DFT results

Q: What does GGA-PBEsol give for aluminum tantalate (AlTaO$_{4}$) in Pbcn, No. 60 (biaxially strained by +0.8% in the (010) plane)?
A: The longest distance from Al to its first shell of neighbours is 1.919 Å and the strain normal to the (010) plane is -0.633 %.